Simulation summary

crystal; space group; system; theory; remark; result; measured
indium monotelluride; P-6m2; -; DFT (r2SCAN); doubtful; me* 0.08 m_e; InTe (tetragonal, I4/mcm): electron mass 0.09 m_e
WMoS2Se2; -; sheet, biaxial in-plane strain ε = +1.6%; DFT (PBE); -; lowest zone-center optical phonon frequency (negative if imaginary) 61.20 cm^-1; -